ScRh3C [Pm-3m]
functional: r2SCAN meta-GGA
remark: without LO-TO splitting
highest phonon wavenumber at q = 0 (without LO–TO splitting): 392 cm⁻¹

CoBr2, sheet, on the lattice of CoCl2
functional: HSE06 hybrid DFT
magnetic moment per atom: 1.0 μ_B/atom

Be3Ti [R-3m], uniaxially strained by +2.4% along [11-20], zero transverse strain
functional: DFT (PBEsol)
magnetic moment per atom: 0.2 μ_B/atom

MgAgZn2 [Fm-3m], at 12 GPa
functional: PBE+D3(BJ)
D(E) averaged from about 0.2 eV below to about 0.2 eV above E_F: 0.194 states/eV per atom
average band velocity magnitude at E_F: 13.71 10⁵ m/s